DFT results

Crystal & Space group & Case & Theory & Remark & Result & observed \\
\hline
β′-Mg9Si5 & - & hafnium atom occupying a magnesium lattice site (11-fold site), 1 in 18 & LDA & - & density of states within about 0.4 eV of the Fermi energy 0.261 states/eV per atom & - \\
Mg2YCu2Ge2 & R-3m & indium atom occupying a germanium lattice site, 1 in 8 & mTASK & - & density of states within about 0.4 eV of the Fermi energy 0.171 states/eV per atom & - \\
AuAsTe & Pca21 & ultrathin sheet, 1 layer & PET-MAD-S 1.6 (machine-learned potential) & doubtful: it includes the strain energy of another functional's geometry & E_form 0.00 eV/atom & - \\
AgAlS2O8 & C2/m & - & GGA-PBEsol & - & theoretical Eg 3.35 eV & - \\
Y2ScAg(110) slab & P4/mmm & 9.9 Å film & HSE06 & doubtful: it includes the strain energy of another functional's geometry & surface energy per unit area 0.92 J m-2 & - \\
TaNb3Sn8 & P422 & - & HSE06 & - & theoretical Eg 0.00 eV & - \\
Ni2Si(100) slab & P4/nmm & 8.5 Å film & HSE06 & - & theoretical Eg 0.00 eV & bulk Ni2Si (Pnma): band gap = 0 eV (metallic, no gap) \\
Mn2FePdCo2 & P4mm & - & r2SCAN+rVV10 & - & total magnetic moment per atom 2.33 μ_B/atom & - \\
K2UO4(001) slab & I4/mmm & 19.8 Å film & HSE12 & - & E_vac − E_CBM 0.57 eV & - \\
Rb2OsO4 & I-42m & - & PBEsol0 & - & theoretical Eg 3.34 eV & - \\
TiTaO4 & P2/c & (001) surface, 5.0 Å film & GGA-PBEsol & - & theoretical Eg 0.00 eV & - \\
W2S3Te & - & Bi substituting for W (next to 5 S and 1 Te) in a sheet, 1 in 12 & HSE06 & doubtful & ionization potential 5.76 eV & - \\
CaLaNiCu(110) slab & Amm2 & 5.7 Å film & optPBE-vdW & - & density of states within about 0.2 eV of the Fermi energy 0.823 states/eV per atom & - \\
RbMgCl3 & Pm-3m & - & HISS & - & theoretical largest eigenvalue gap in the neighborhood of the Fermi level 6.580 eV; theoretical E_LUMO − E_HOMO 6.580 eV & - \\
WMo8 & I4/mmm & neutral tungsten on the molybdenum site (next to 8 Mo), 27-atom cell, W-rich & LDA & doubtful: it includes the strain energy of another functional's geometry & ΔEf -0.01 eV & - \\
Ca2Mg5Y & I4/mmm & - & SG4 & - & density of states within about 0.4 eV of the Fermi energy 0.715 states/eV per atom & - \\
YPt2Ge2 & P4/nmm & neutral Ge vacancy (5-fold site), 30-atom cell & GGA-PBEsol & - & mean outward NN displacement Δr around the defect -0.439 Å; maximum host-atom displacement 1.138 Å & - \\
CsTlO2 & R-3m & neutral thallium on the cesium site, 28-atom cell & r²SCAN & - & mean outward NN displacement Δr around the defect -0.029 Å; maximum host-atom displacement 0.138 Å & - \\
ScCu2Al(110) slab & Fm-3m & 8.7 Å film & LDA (VWN) & - & density of states within about 0.2 eV of the Fermi energy 0.578 states/eV per atom & - \\
Sr2Pt2GaAl & C2/c & - & BEEF-vdW & - & density of states within about 0.4 eV of the Fermi energy 0.575 states/eV per atom & - \\
L12 Pt3Sn & Pm-3m & - & r2SCAN+SOC & - & density of states within about 0.2 eV of the Fermi energy 0.334 states/eV per atom; average Fermi velocity 2.593 10⁵ m/s & - \\
NbV2Ga3F18 & P-1 & - & GGA-PBEsol & - & nearest-neighbor distance averaged over all atoms 1.903 Å; average nearest-neighbor distance around Nb (CN = 6) 1.906 Å & - \\
Co2Ge3 & C2/c & (010) surface, 7.4 Å film & r2SCAN+rVV10 & - & density of states within about 0.2 eV of the Fermi energy 0.417 states/eV per atom & - \\
Nb8Co & I4/mmm & (100) surface, 9.6 Å film & GGA-PBEsol & - & surface energy per unit area 2.81 J m-2 & - \\
ordered Mg0.2Zn0.8 & C2/m & neutral missing zinc atom, 30-atom cell, Zn-rich & PET-OMAD-S (machine-learned potential) & - & ΔEf 0.42 eV & - \\
Sc3Ir2In3 & - & (10-10) film, about 13 Å thick (on the ordered crystal's own axes) & GGA-PBEsol & - & density of states within about 0.2 eV of the Fermi energy 0.656 states/eV per atom & - \\
Pd2AsTe & - & (11-20) film, about 8 Å thick, with Se for the outermost Te & TM & - & WF 4.96 eV & - \\
La2NiN2 & I4/mmm & - & HSEsol & doubtful: the average over energy may be far from the value at the Fermi level itself, and can even change the other way & density of states within about 0.4 eV of the Fermi energy 0.160 states/eV per atom & - \\
thiospinel NiCo2S4 & - & neutral missing nickel atom, 28-atom cell, from the pure elements & r²SCAN & - & ΔEf 1.78 eV & - \\
Sr3TiCr2O9 & P3m1 & neutral O vacancy (next to 2 Cr), 45-atom cell, from the pure elements & r²SCAN & doubtful: it includes the strain energy of another functional's geometry & ΔEf 2.23 eV & - \\
RbNa2AcI6 & R3 & neutral missing sodium atom (site 2 of 2), 30-atom cell & r²SCAN & - & mean outward NN displacement Δr around the defect 0.039 Å; maximum host-atom displacement 2.362 Å & - \\
Ti4Zn & I4/mmm & neutral titanium on the zinc site, 25-atom cell & HSE12s & - & density of states within about 0.4 eV of the Fermi energy 0.919 states/eV per atom & - \\